We ran r2SCAN+rVV10 on 2H-MoS2 (P63/mmc) with As on 1% of the S sites (3.7×10²⁰ cm⁻³) (bulk layered crystal, periodic array of neutral dopants, at the undoped r2SCAN+rVV10 lattice) (remark: not checked against measurements) and found that its average linear lattice expansion if the cell were free to relax is -0.055 %, its strain along the c axis if the cell were allowed to relax is -0.405 %, its lattice strain perpendicular to the c axis upon cell relaxation is 0.120 %, its linear lattice dilation per unit dopant density is -1.50 Å3 and its calculated bandgap variation arising from impurity-induced lattice strain alone is -0.024 eV.
We ran r2SCAN on SiGe (F-43m) with Bi replacing 3.12% of the Ge atoms (7.3×10²⁰ cm⁻³) (chemically ordered alloy, periodic neutral impurities, r2SCAN lattice of the undoped host) (remark: not checked against measurements) and found that its average linear lattice expansion if the cell were free to relax is 0.323 %, its linear lattice dilation per unit dopant density is 4.41 Å3 and its calculated bandgap variation arising from impurity-induced lattice strain alone is 0.015 eV.
When InGaZnO4 (R3m) with Sb on 4% of the Ga sites (4.9×10²⁰ cm⁻³) (crystal with Ga and Zn in separate layers, periodic array of neutral dopants, at the undoped r2SCAN lattice) is calculated with r2SCAN (remark: not checked against measurements), the average linear lattice expansion if the cell were free to relax is 0.229 %, the strain along the c axis if the cell were allowed to relax is 0.199 %, the lattice strain perpendicular to the c axis upon cell relaxation is 0.244 %, the linear lattice dilation per unit dopant density is 4.67 Å3 and the calculated bandgap variation arising from impurity-induced lattice strain alone is -0.026 eV.
When GaAs (F-43m) with Be on 6.25% of the Ga sites (1.4×10²¹ cm⁻³) (periodic array of neutral dopants, at the undoped r2SCAN lattice) is calculated with r2SCAN, the average linear lattice expansion if the cell were free to relax is -0.581 % and the linear lattice dilation per unit dopant density is -4.23 Å3.
When Si (Fd-3m) with As on 1.85% of the Si sites (9.2×10²⁰ cm⁻³) (periodic array of neutral dopants, at the undoped r2SCAN lattice) is calculated with r2SCAN, the average linear lattice expansion if the cell were free to relax is 0.003 % and the linear lattice dilation per unit dopant density is 0.03 Å3.
When Te-substituted Si3Ge (P-4m2, 12.5% of the Ge sublattice, dopant concentration 1.5×10²¹ cm⁻³) (chemically ordered alloy, periodic neutral impurities, r2SCAN lattice of the undoped host) is calculated with r2SCAN (remark: not checked against measurements; rough, as the carriers share unlike valleys), the average linear lattice expansion if the cell were free to relax is 0.450 %, the strain along the c axis if the cell were allowed to relax is 0.680 %, the lattice strain perpendicular to the c axis upon cell relaxation is 0.335 %, the linear lattice dilation per unit dopant density is 2.99 Å3 and the calculated bandgap variation arising from impurity-induced lattice strain alone is 0.013 eV.
We ran r2SCAN on 3C-SiC (F-43m) with Al on 3.12% of the C sites (1.5×10²¹ cm⁻³) (periodic array of neutral dopants, at the undoped r2SCAN lattice) (remark: not checked against measurements) and found that its average linear lattice expansion if the cell were free to relax is 0.939 %, its linear lattice dilation per unit dopant density is 6.21 Å3 and its calculated bandgap variation arising from impurity-induced lattice strain alone is 0.018 eV.
When ZnO (P63mc) with Be on 2.78% of the Zn sites (1.2×10²¹ cm⁻³) (periodic array of neutral dopants, at the undoped r2SCAN lattice) is calculated with r2SCAN (remark: not checked against measurements), the average linear lattice expansion if the cell were free to relax is -0.469 %, the strain along the c axis if the cell were allowed to relax is -0.465 %, the lattice strain perpendicular to the c axis upon cell relaxation is -0.471 %, the linear lattice dilation per unit dopant density is -3.99 Å3 and the calculated bandgap variation arising from impurity-induced lattice strain alone is 0.021 eV.
When SiGe (F-43m) with In replacing 1.56% of the Ge atoms (3.7×10²⁰ cm⁻³) (chemically ordered alloy, periodic neutral impurities, r2SCAN lattice of the undoped host) is calculated with r2SCAN (remark: not checked against measurements), the average linear lattice expansion if the cell were free to relax is 0.132 %, the linear lattice dilation per unit dopant density is 3.60 Å3 and the calculated bandgap variation arising from impurity-induced lattice strain alone is 0.006 eV.
We ran r2SCAN on Te-doped 3C-SiC (F-43m, 7.6×10²⁰ cm⁻³, 1.56% of C sites substituted) (periodic dopants in charge state q = 0, undoped lattice parameters from r2SCAN) (remark: not checked against measurements) and found that its average linear lattice expansion if the cell were free to relax is 0.513 %, its linear lattice dilation per unit dopant density is 6.79 Å3 and its calculated bandgap variation arising from impurity-induced lattice strain alone is 0.010 eV.
We ran r2SCAN on C2/m β-Ga2O3 with 8.33% In-for-Ga substitution (3.2×10²¹ dopants per cm³) (periodic array of neutral dopants, site beside 6 O, at the undoped r2SCAN lattice) (remark: not checked against measurements) and found that its average linear lattice expansion if the cell were free to relax is 0.891 %, its lattice strain along a if the cell were freed is 0.912 %, its lattice strain along b if the cell were freed is 1.135 %, its lattice strain normal to a and b if the cell were freed is 0.626 %, its linear lattice dilation per unit dopant density is 2.81 Å3 and its calculated bandgap variation arising from impurity-induced lattice strain alone is -0.210 eV.
When 2H-WS2 (P63/mmc) with a substitutional P_S density of 5.7×10²⁰ cm⁻³ (1.56% of the S sublattice) (charge-neutral periodic doped supercell of the layered bulk, at the pristine r2SCAN+rVV10 lattice parameters) is calculated with r2SCAN+rVV10 (remark: not checked against measurements), the average linear lattice expansion if the cell were free to relax is -0.136 %, the strain along the c axis if the cell were allowed to relax is -0.689 %, the lattice strain perpendicular to the c axis upon cell relaxation is 0.141 %, the linear lattice dilation per unit dopant density is -2.36 Å3 and the calculated bandgap variation arising from impurity-induced lattice strain alone is -0.038 eV.
When 3C-SiC (F-43m) with Sb on 6.25% of the Si sites (3.0×10²¹ cm⁻³) (periodic array of neutral dopants, at the undoped r2SCAN lattice) is calculated with r2SCAN (remark: not checked against measurements), the average linear lattice expansion if the cell were free to relax is 0.901 %, the linear lattice dilation per unit dopant density is 2.98 Å3 and the calculated bandgap variation arising from impurity-induced lattice strain alone is 0.018 eV.
We ran r2SCAN on SnO2 (P42/mnm) doped on the Sn site at an atomic ratio Si/(Si+Sn) of 6.25% (1.7×10²¹ cm⁻³) (periodic dopants in charge state q = 0, undoped lattice parameters from r2SCAN) (remark: not checked against measurements) and found that its average linear lattice expansion if the cell were free to relax is -0.783 %, its strain along the c axis if the cell were allowed to relax is -0.991 %, its lattice strain perpendicular to the c axis upon cell relaxation is -0.679 %, its linear lattice dilation per unit dopant density is -4.54 Å3 and its calculated bandgap variation arising from impurity-induced lattice strain alone is 0.281 eV.
We ran r2SCAN on ZnO:Mo (P6_3mc, N_Mo = 8.8×10²⁰ cm⁻³, substitutional on 2.08% of the Zn sublattice) (periodic dopants in charge state q = 0, undoped lattice parameters from r2SCAN) (remark: not checked against measurements) and found that its average linear lattice expansion if the cell were free to relax is 0.319 %, its strain along the c axis if the cell were allowed to relax is -0.012 %, its lattice strain perpendicular to the c axis upon cell relaxation is 0.484 %, its linear lattice dilation per unit dopant density is 3.62 Å3 and its calculated bandgap variation arising from impurity-induced lattice strain alone is -0.008 eV.
We ran r2SCAN on SnO2 (P42/mnm) doped on the Sn site at an atomic ratio Ta/(Ta+Sn) of 6.25% (1.7×10²¹ cm⁻³) (periodic dopants in charge state q = 0, undoped lattice parameters from r2SCAN) (remark: not checked against measurements) and found that its average linear lattice expansion if the cell were free to relax is 0.293 %, its strain along the c axis if the cell were allowed to relax is 0.265 %, its lattice strain perpendicular to the c axis upon cell relaxation is 0.307 %, its linear lattice dilation per unit dopant density is 1.70 Å3 and its calculated bandgap variation arising from impurity-induced lattice strain alone is -0.101 eV.
When InAs (F-43m) with Ge on 6.25% of the As sites (1.1×10²¹ cm⁻³) (periodic array of neutral dopants, at the undoped r2SCAN+rVV10 lattice) is calculated with r2SCAN (remark: not checked against measurements), the average linear lattice expansion if the cell were free to relax is 0.030 %, the linear lattice dilation per unit dopant density is 0.27 Å3 and the calculated bandgap variation arising from impurity-induced lattice strain alone is -0.005 eV.
We ran r2SCAN on GaAs (F-43m) with C replacing 1.56% of the Ga atoms (3.4×10²⁰ cm⁻³) (periodic dopants in charge state q = 0, undoped lattice parameters from r2SCAN) and found that its average linear lattice expansion if the cell were free to relax is -0.210 % and its linear lattice dilation per unit dopant density is -6.11 Å3.
We ran r2SCAN on GaAs (F-43m) with C replacing 3.7% of the Ga atoms (8.1×10²⁰ cm⁻³) (periodic dopants in charge state q = 0, undoped lattice parameters from r2SCAN) and found that its average linear lattice expansion if the cell were free to relax is -0.494 % and its linear lattice dilation per unit dopant density is -6.08 Å3.
When F-43m InP with [C_P] = 1.2×10²¹ cm⁻³ (6.25% of P sites) (periodic doping with neutral atoms, cell held at the pristine r2SCAN+rVV10 size and shape) is calculated with r2SCAN (remark: not checked against measurements), the average linear lattice expansion if the cell were free to relax is -0.871 %, the linear lattice dilation per unit dopant density is -7.10 Å3 and the calculated bandgap variation arising from impurity-induced lattice strain alone is 0.153 eV.
We ran r2SCAN on heavily doped InGaZnO4 (R3m) in which 3.1×10²¹ yttrium atoms per cm³ replace 25% of the indium atoms (crystal with separate Ga and Zn layers, periodically repeated neutral dopants, lattice parameters fixed at the undoped r2SCAN values) (remark: not checked against measurements) and found that its average linear lattice expansion if the cell were free to relax is 0.440 %, its strain along the c axis if the cell were allowed to relax is -0.446 %, its lattice strain perpendicular to the c axis upon cell relaxation is 0.884 %, its linear lattice dilation per unit dopant density is 1.44 Å3 and its calculated bandgap variation arising from impurity-induced lattice strain alone is -0.028 eV.
When 2H-MoS2 (space group P63/mmc) doped with 2.3×10²¹ cm⁻³ arsenic occupying 6.25% of the sulfur sites (charge-neutral periodic doped supercell of the layered bulk, at the pristine r2SCAN+rVV10 lattice parameters) is calculated with r2SCAN+rVV10 (remark: not checked against measurements), the average linear lattice expansion if the cell were free to relax is -0.105 %, the strain along the c axis if the cell were allowed to relax is -1.353 %, the lattice strain perpendicular to the c axis upon cell relaxation is 0.519 %, the linear lattice dilation per unit dopant density is -0.46 Å3 and the calculated bandgap variation arising from impurity-induced lattice strain alone is -0.082 eV.
When heavily doped InGaZnO4 (R3m) in which 1.4×10²¹ silicon atoms per cm³ replace 11.1% of the gallium atoms (crystal with separate Ga and Zn layers, periodically repeated neutral dopants, lattice parameters fixed at the undoped r2SCAN values) is calculated with r2SCAN (remark: not checked against measurements), the average linear lattice expansion if the cell were free to relax is -0.072 %, the strain along the c axis if the cell were allowed to relax is -0.227 %, the lattice strain perpendicular to the c axis upon cell relaxation is 0.005 %, the linear lattice dilation per unit dopant density is -0.53 Å3 and the calculated bandgap variation arising from impurity-induced lattice strain alone is 0.012 eV.
We ran r2SCAN on InAs (F-43m) with Zn on 1.56% of the In sites (2.8×10²⁰ cm⁻³) (periodic array of neutral dopants, at the undoped r2SCAN+rVV10 lattice) (remark: not checked against measurements) and found that its average linear lattice expansion if the cell were free to relax is -0.129 %, its linear lattice dilation per unit dopant density is -4.64 Å3 and its calculated bandgap variation arising from impurity-induced lattice strain alone is 0.021 eV.